DFT results

Task: estimate the HSE06 with spin-orbit coupling where it matters, averaged at 300 K, over all directions result for Zn2AlO2N (space group Cmc21) (carriers: holes).
Answer: average hole effective mass (HSE06) 1.31 mₑ

Q: What does HSE06 with spin-orbit coupling where it matters, averaged at 300 K, over all directions give for PtSiSb (space group Pbca)?
A: The average hole effective mass (HSE06) is 0.26 mₑ.

Task: estimate the HSE06 with spin-orbit coupling where it matters, averaged at 300 K, over all directions result for tetragonal TlInTe2 (space group I4/mcm).
Answer: average hole effective mass (HSE06) 0.40 mₑ

Q: What does HSE06 with spin-orbit coupling where it matters, averaged at 300 K, over all directions give for ZnGaPS (space group R3m, #160)?
A: The average hole effective mass (HSE06) is 0.52 mₑ.

Q: What does HSE06 with spin-orbit coupling where it matters, averaged at 300 K, over all directions give for Ge8Te7Se (space group R3m, #160)?
A: The average hole effective mass (HSE06) is 0.23 mₑ.

Q: What does HSE06 with spin-orbit coupling where it matters, averaged at 300 K, over all directions give for Tl2Cu2Hf3Se8 (space group C2/m, #12)?
A: The average hole effective mass (HSE06) is 0.47 mₑ.

Q: What does HSE06 with spin-orbit coupling where it matters, averaged at 300 K, over all directions give for barium tritelluride (space group P-421m, #113)?
A: The average hole effective mass (HSE06) is 1.33 mₑ.

Q: What does HSE06 with spin-orbit coupling where it matters, averaged at 300 K, over all directions give for Cu2ZnSnTeSe3 (space group P1, #1) (carriers: holes)?
A: The average hole effective mass (HSE06) is 0.47 mₑ.